| Formula | Space group | Functional | Remark | net spin moment [μB/atom] | experiment |
|---|---|---|---|---|---|
| CuNb3O8 | P21/c | r2SCAN | - | 0.00 | - |
| CsBi(CO3)2 | C2/c | rev-vdW-DF2 | - | 0.00 | - |
| Cu3AgP8 | P1 | r2SCAN | - | 0.00 | - |
| Si4C4O | P-3m1 | r2SCAN | - | 0.00 | - |
| Ti2O2N | P-3m1 | r2SCAN | the magnetic order is undecided | 0.13 | - |
| BaMgSnBi | I4/mmm | r2SCAN+rVV10 | - | 0.00 | - |
| DyNbB4 | P6/mmm | PBEsol | 4f moments left out | 0.00 | - |
| Zr2NH2 | P-3m1 | r2SCAN | - | 0.00 | - |
| LiZr2ON2 | I4/mmm | r2SCAN | - | 0.00 | - |
| Ca2PtZn2P3 | P63/mmc | r2SCAN | - | 0.00 | - |
| LuBiO2 | R-3m | r2SCAN | - | 0.00 | - |
| AgBS2 | Ima2 | r2SCAN+rVV10 | - | 0.00 | - |
| CsFeAl2F9 | C2/c | r2SCAN | the magnetic order is undecided | 0.00 | - |
| TaCo4Ga3 | P4/mmm | r2SCAN | - | 0.00 | - |
| HoTaO3 | Ima2 | r2SCAN | 4f moments left out | 0.00 | - |
| B22P4S3 | C2/m | r2SCAN | - | 0.00 | - |
| CuVF6 | P-1 | r2SCAN | - | 0.00 | - |
| Lu3Fe2Si3 | Cmcm | r2SCAN | - | 0.00 | - |
| RbAlSn2Ge3 | P42/mmc | r2SCAN | - | 0.00 | - |
| Re8RuOs | Amm2 | r2SCAN | - | 0.00 | - |
| NaSc3S4 | R-3m | PBEsol | - | 0.00 | - |
| NaCoGe2O6 | Cm | r2SCAN | - | 0.00 | - |
| PrScO3 | Pnma | r2SCAN | 4f moments left out | 0.00 | - |
| Ni3BeB2 | Fmm2 | r2SCAN | - | 0.00 | - |
| MgTi4N4 | I4/m | r2SCAN | - | 0.00 | - |
| Y2HfGeTe6 | C2/m | r2SCAN+rVV10 | - | 0.00 | - |
| alpha-Bi2O3 | P21/c | r2SCANh | - | 0.00 | - |
| NdN | P63mc | LDA | 4f moments left out | 0.00 | NdN (NaCl type, Fm-3m): saturation moment per atom = 1.55 μB (0 K) |
| NaCl-type yttrium antimonide | - | r2SCAN+rVV10 | - | 0.00 | - |
| rhombohedral BTO | - | HSE06 | - | 0.00 | - |
| Mg2SnSe4 | Cmmm | r2SCAN+rVV10 | - | 0.00 | - |
| rutile tantalum dioxide | P42/mnm | r2SCAN+rVV10 | - | 0.00 | - |